Simulation summary

RbPbCl3 (rubidium lead chloride) [R-3], under biaxial strain of -0.8% in the (11-20) plane; DFT (r2SCAN); E_strain: 0.275 meV per atom; mean in-plane stress (negative in compression): -0.104 GPa
AlIn3P2Sb2 [Amm2], uniaxial [100] strain of -2%; DFT (PBEsol); E_strain: 2.671 meV per atom; applied uniaxial stress (σ > 0 for tension): -1.501 GPa
C14H4S12 [P-1], +1.2% biaxial strain in the (010) plane; PET-OMat-S+D3(BJ) (machine-learned potential); E_strain: 0.425 meV per atom; mean in-plane stress (negative in compression): 0.176 GPa
rhombohedral GaLaO3 [R-3c], +1.8% shear, axes [0001] and [1-100]; DFT (r2SCAN); E_strain: 1.006 meV per atom; shear stress: 1.482 GPa